Calculated properties

We ran HSE06 on the Cl_O defect in bromellite (beryllium oxide) (charge +1) and found that its interatomic separation r(Cl-Be) for the 3 Be atoms closest to Cl is 1.96 Å, its force constant k of the Cl–Be stretch (3 nearest Be atoms) is 6.5 eV/Å², its Cl–Be distance (4th nearest Be atom) is 2.02 Å and its Cl–Be stretching force constant for the 4th nearest Be atom is 3.9 eV/Å².